DFT results

When the aqueous cleavage of the Si-C bond of Si(OH)3-CH3 (a cluster model of a low-k organosilicate) by F⁻ with NH4⁺ (3 further explicit waters, etchant at 1 mol/L, its parts already together, associative path) is calculated with LC-ωPBE-D3(BJ)/SMD//B3LYP-D4 (remark: this method missed its lab check), the Gibbs energy change ΔG for forming the prereaction complex from the separated reactants at 25 °C is 14.8 kJ/mol, the ΔG‡(TS1) vs. separated reactants (Si–F formation, 25 °C) is 59.1 kJ/mol, the ΔG_IM relative to the sum of the isolated reactants (adduct intermediate, T = 25 °C) is 46.5 kJ/mol, the Gibbs energy of the Si–C cleavage/H-transfer transition state (TS2) at 25 °C measured from the reactants at infinite separation is 175.5 kJ/mol and the free energy of the product complex with respect to the isolated reactants at 25 °C is -58.5 kJ/mol.
When the reaction O-H* + Ru(chd)(CO)3 → O-Ru(CO)3(chd·H)* (Ru(chd)(CO)3 = tricarbonyl(1,3-cyclohexadiene)ruthenium) at a full inhibitor layer of trimethoxy(propyl)silane (bound by Si(nPr)(OMe)3 + H* → SiC5H13O2* + CH4O; 2.8 per nm²) on amorphous SiO2 with 4.1 OH per nm² (1.45 nm² cell, gas at 10 Pa) is calculated with transition-state theory on HSE06-D3(BJ)//r2SCAN+rVV10 (remark: not checked against measurements; from a constrained structure, not a true saddle; one patch of a glass that a learned potential made; the slab has a lower form; with estimated vibrations), the log10 of the first-order rate constant for reaction of the adsorbed species, in s⁻¹, at 250 °C is -46.7.